HSE06 on r²SCAN geometries gives an In atom (bonded to 5 O; 3.51 Å from the defect) at interstitial H (charge -1; as H on metal; nearest metals Zn at 1.6 Å, Zn at 1.7 Å, Ga at 2.7 Å, Zn at 3.1 Å and In at 3.1 Å) in a-InGaZnO4 at a low density of 5.24 g/cm³ (remark: such values missed their lab check, which had only other elements; a learned potential made the glass; usually not the lowest form at this charge) a QCC C_Q for In-115 of -316 MHz.
r2SCAN predicts that an In atom (bonded to 5 O and 1 H; to 5 O without the defect; 2.07 Å from the defect) at an O vacancy holding one H (charge -1; as H on metal; the missing O was bonded to 3 In and 1 Zn; nearest metals Zn at 1.6 Å, In at 2.1 Å, In at 2.2 Å, In at 3.6 Å and In at 3.7 Å) in non-crystalline In–Ga–Zn oxide with [In]:[Ga]:[Zn] = 4:1:1 (remark: such values missed their lab check, which had only other elements; a learned potential made the glass; it may ionize in a larger cell; metals trap two of the electrons, and in HSE06 such forms are almost never as stable as charge +1; includes a lasting rearrangement of the glass) has a QCC C_Q for In-115 of 230 MHz and an electric-field-gradient (EFG) asymmetry η of 0.67.